Calculated properties

Hf2N in P42/mnm / PBEsol, harmonic / lowest non-acoustic phonon frequency at Γ using the PBEsol functional (negative values denote imaginary modes) 14 cm-1 / ω_max(Γ) (PBEsol, no NAC) 574 cm-1 / lowest cell-doubling zone-boundary phonon frequency from PBEsol (imaginary frequencies given as negative) 71 cm-1 / PBEsol minimum phonon frequency ω_min (negative if imaginary, otherwise set to 0) 0 cm-1 / maximum phonon frequency (PBEsol) 574 cm-1 / average phonon frequency (PBEsol) 264 cm-1